[WC] trirutile Ta2VO6, Ru atom occupying a vanadium lattice site, 1 of 4 replaced (remark: not the ground state; doubtful: the moment doesn't fit the electron count, so bands are partly filled on this k-mesh): net μ_spin per cell = 8.503 μ_B, highest spin moment of any atom = 2.313 μ_B
[r2SCAN+D3(BJ)-ATM] eulytite (Bi4Si3O12), Nb atom occupying a Bi lattice site, 1 of 8 replaced: net μ_spin per cell = 2 μ_B, highest spin moment of any atom = 0.910 μ_B
[GGA-PBEsol] Cs2GeBr6 in Fm-3m, neutral antisite Br on the Ge sublattice, supercell size: 36 atoms: net μ_spin per cell = 1 μ_B, highest spin moment of any atom = 0.321 μ_B
[r²SCAN] CaLu2O4 in Cmcm, Ag atom occupying a Ca lattice site, 1 of 4 replaced: net μ_spin per cell = 1 μ_B, highest spin moment of any atom = 0.366 μ_B
[PBEsol+D3(BJ)] La3SeO3 in R-3, N atom occupying an O lattice site, 4.17% N substitution: net μ_spin per cell = 1.009 μ_B, highest spin moment of any atom = 0.127 μ_B
[mBJ] CaSn2O4 in Imma, As atom occupying a Sn lattice site (2-fold site), 25% As substitution: net μ_spin per cell = 1 μ_B, highest spin moment of any atom = 0.455 μ_B
[LAK] chalcopyrite CuAlTe2, Hf atom occupying an Al lattice site, 25% Hf substitution: net μ_spin per cell = 1 μ_B, highest spin moment of any atom = 0.603 μ_B
[r2SCAN-L] M-type LuTaO4 in C2/c, P substituting for O (3-fold site), 1 in 16: net μ_spin per cell = 1 μ_B, highest spin moment of any atom = 0.317 μ_B